DFT results

At the HSE06 level, a neutral Co-on-Pt antisite in Fe3Co4Pt (I4/mmm) (32-atom cell) shows an electronic DOS in a window of about ±0.4 eV centered on the Fermi energy of 0.314 states/eV per atom, a spin polarization around the Fermi energy of -29.79 %, a net spin magnetisation per cell of 70.51 Bohr magnetons and a maximum site-projected spin moment of 3.413 Bohr magnetons.

At the BEEF-vdW level, Al₆CuIr (P4/mmm, tetragonal) shows an electronic DOS in a window of about ±0.4 eV centered on the Fermi energy of 0.399 states/eV per atom.

According to LDA, SnCdAg₂S₂Se₂ (Fmm2, orthorhombic) has a calculated energy gap between occupied and unoccupied states of 0.000 eV.

At the r2SCAN level, the Zn₂Ir₃Fe(010) surface (Cmmm, orthorhombic) (6.3 Å thin film) shows an electronic DOS in a window of about ±0.2 eV centered on the Fermi energy of 0.683 states/eV per atom, a spin polarization around the Fermi energy of -11.68 % and a maximum site-projected spin moment of 3.419 Bohr magnetons.

At the HSE03 level, Al₅Cu₃IrRu (Cm, monoclinic) shows a volume of 14.2 Å³/atom.

At the r2SCAN level, a Sb atom occupying a Cu lattice site (Sb_{Cu}) in PtCuCaO₄ (Imma, orthorhombic) (1 of 4 replaced) (remark: doubtful: the moment doesn't fit the electron count, so bands are partly filled on this k-mesh) shows a net spin magnetisation per cell of 1.577 Bohr magnetons and a maximum site-projected spin moment of 0.603 Bohr magnetons.

At the HSE06 level, the (100) surface of K3VO4 (I-42m) (8.3 Å film) shows a mean nearest-neighbour distance of 2.059 Å, a height difference between the highest and lowest nuclei in the film of 7.651 Å and a shortest nearest-neighbor distance of 1.693 Å.

According to B3LYP, the neutral Ca self-interstitial (Caᵢ) in Mn₂CaNAs (Cmcm, orthorhombic) (calculated in a cell of 30 atoms) has a calculated largest energy gap near the Fermi level of 0.847 eV, a calculated energy gap between occupied and unoccupied states of 0.615 eV, a net spin magnetisation per cell of 0.000 Bohr magnetons and a maximum site-projected spin moment of 3.541 Bohr magnetons.